Calculated properties

Q: What does r²SCAN give for Tm3ScTe6 (space group C2/m)?
A: The electronic contribution to the dielectric constant is 8.78, the lowest optical phonon frequency is 57 cm-1, the maximum zone-center phonon frequency with LO-TO splitting is 223 cm-1, the refractive index for light polarised along the slowest principal axis is 3.06 and the max. principal BEC of Sc is 5.29 e.

Q: What does r²SCAN give for C1 I3 Mg1 N1 S1 (space group Pmn21, orthorhombic)?
A: The electronic contribution to the dielectric constant is 4.64.

Task: estimate the r²SCAN result for Ge2 K1 Sb1 Te4 (space group R-3m, rhombohedral).
Answer: electronic contribution to the dielectric constant 22.99

Q: What does r²SCAN give for PbS3 (space group P-421m)?
A: The electronic contribution to the dielectric constant is 10.83.

Q: What does r²SCAN give for Al2BP2O8(PO4) (space group I-4)?
A: The electronic contribution to the dielectric constant is 2.27, the frequency of the softest optical mode at the Brillouin-zone center is 41 cm-1 and the maximum zone-center phonon frequency with LO-TO splitting is 1243 cm-1.

Q: What does r²SCAN give for potassium platinum telluride (K2PtTe) (space group Cmcm, orthorhombic)?
A: The electronic contribution to the dielectric constant is 10.06.

Task: estimate the r²SCAN result for 2H-tungsten(IV) telluride.
Answer: electronic contribution to the dielectric constant 14.45

Q: What does r²SCAN give for scheelite strontium tungsten oxide (space group I41/a, tetragonal)?
A: The electronic contribution to the dielectric constant is 3.34, the frequency of the softest optical mode at the Brillouin-zone center is 75 cm-1 and the maximum zone-center phonon frequency with LO-TO splitting is 933 cm-1.

Q: What does HSE give for K2HfF6 (space group Fm-3m)?
A: The electronic contribution to the dielectric constant is 1.86, the frequency of the softest optical mode at the Brillouin-zone center is -89 cm-1 and the maximum zone-center phonon frequency with LO-TO splitting is 602 cm-1.

Task: estimate the r²SCAN result for Nb2 O1 Rb2 Se5 (space group P21, monoclinic).
Answer: electronic contribution to the dielectric constant 5.73

Q: What does r²SCAN give for sodium lanthanum disulfide (space group R-3m, rhombohedral)?
A: The electronic contribution to the dielectric constant is 4.80.

Task: estimate the r²SCAN result for potassium tetrafluoridobromate(III) (space group I4/mcm, tetragonal).
Answer: electronic contribution to the dielectric constant 2.30

Task: estimate the r²SCAN result for cesium sodium bismuth bromide (Cs2NaBiBr6) (space group I4/m, tetragonal).
Answer: electronic contribution to the dielectric constant 3.36

Q: What does r²SCAN give for rubidium vanadium oxide (Rb3V5O14) (space group P31m, trigonal)?
A: The electronic contribution to the dielectric constant is 4.17.

Task: estimate the r²SCAN result for F1 Na1 O2 Se1 (space group Cc, monoclinic).
Answer: electronic contribution to the dielectric constant 2.75, frequency of the softest optical mode at the Brillouin-zone center 82 cm-1, maximum zone-center phonon frequency with LO-TO splitting 926 cm-1 and mean infrared-active phonon frequency 140 cm-1

Q: What does r²SCAN give for B2 K3 O6 Y1 (space group Pnnm, orthorhombic)?
A: The electronic contribution to the dielectric constant is 2.70, the frequency of the softest optical mode at the Brillouin-zone center is 32 cm-1, the maximum zone-center phonon frequency with LO-TO splitting is 1339 cm-1 and the mean infrared-active phonon frequency is 127 cm-1.

Q: What does r²SCAN give for lithium tantalum tungsten oxide (LiTaWO6) (space group R3, rhombohedral)?
A: The electronic contribution to the dielectric constant is 5.10, the frequency of the softest optical mode at the Brillouin-zone center is 118 cm-1, the maximum zone-center phonon frequency with LO-TO splitting is 995 cm-1 and the mean infrared-active phonon frequency is 151 cm-1.

Task: estimate the r²SCAN result for tantalum niobium oxide (TaNbO5) (space group Cc, monoclinic).
Answer: electronic contribution to the dielectric constant 5.41

Task: estimate the r²SCAN result for lutetium silver sulfide (LuAgS2) (space group I41md, tetragonal).
Answer: electronic contribution to the dielectric constant 7.08

Task: estimate the r²SCAN result for NaSbS2 (space group R-3m).
Answer: electronic contribution to the dielectric constant 8.73, frequency of the softest optical mode at the Brillouin-zone center 18 cm-1, maximum zone-center phonon frequency with LO-TO splitting 287 cm-1 and mean infrared-active phonon frequency 18 cm-1

Task: estimate the r²SCAN result for Ge1 Mg1 Na2 S4 (space group I-42m, tetragonal).
Answer: electronic contribution to the dielectric constant 4.48, lowest optical phonon frequency 70 cm-1, maximum zone-center phonon frequency with LO-TO splitting 419 cm-1 and Na vibrational wavenumber (in phase with its own images) 124 cm-1

Task: estimate the r²SCAN result for calcium aluminum arsenide (Ca3Al2As4) (space group C2/c, monoclinic).
Answer: electronic contribution to the dielectric constant 8.45, frequency of the softest optical mode at the Brillouin-zone center 72 cm-1, maximum zone-center phonon frequency with LO-TO splitting 368 cm-1 and mean infrared-active phonon frequency 107 cm-1

Task: estimate the r²SCAN result for Na2AgBiBr6 (space group R3).
Answer: electronic contribution to the dielectric constant 4.21

Task: estimate the r²SCAN result for ReSi2CN3 (space group R3m).
Answer: electronic contribution to the dielectric constant 7.26

Q: What does r²SCAN give for In2Te2BrCl (space group Pm)?
A: The electronic contribution to the dielectric constant is 5.58.

Q: What does r²SCAN give for rubidium magnesium chloride (Rb2MgCl4) (space group I4/mmm, tetragonal)?
A: The electronic contribution to the dielectric constant is 2.51.

Task: estimate the r²SCAN result for CsTaF6 (space group R-3).
Answer: electronic contribution to the dielectric constant 2.14, frequency of the softest optical mode at the Brillouin-zone center 64 cm-1 and maximum zone-center phonon frequency with LO-TO splitting 684 cm-1

Task: estimate the HSE result for disodium peroxide (space group P-62m, hexagonal).
Answer: electronic contribution to the dielectric constant 2.26, frequency of the softest optical mode at the Brillouin-zone center 147 cm-1 and maximum zone-center phonon frequency with LO-TO splitting 919 cm-1

Task: estimate the r²SCAN result for Sr2ScAsO6 (space group Fm-3m).
Answer: electronic contribution to the dielectric constant 4.03, frequency of the softest optical mode at the Brillouin-zone center 15 cm-1, maximum zone-center phonon frequency with LO-TO splitting 813 cm-1 and mean infrared-active phonon frequency 193 cm-1

Task: estimate the r²SCAN result for KSeCN (space group P21/c).
Answer: electronic contribution to the dielectric constant 2.80

Q: What does r²SCAN give for Ag2 Ge1 S3 (space group Cmc21, orthorhombic)?
A: The electronic contribution to the dielectric constant is 7.19, the frequency of the softest optical mode at the Brillouin-zone center is 26 cm-1, the maximum zone-center phonon frequency with LO-TO splitting is 438 cm-1 and the Pekar factor 1/ε∞ − 1/ε_0 is 0.0422.

Q: What does r²SCAN give for KIO3 (space group Pna21)?
A: The electronic contribution to the dielectric constant is 3.25, the frequency of the softest optical mode at the Brillouin-zone center is 34 cm-1, the maximum zone-center phonon frequency with LO-TO splitting is 811 cm-1 and the mean infrared-active phonon frequency is 87 cm-1.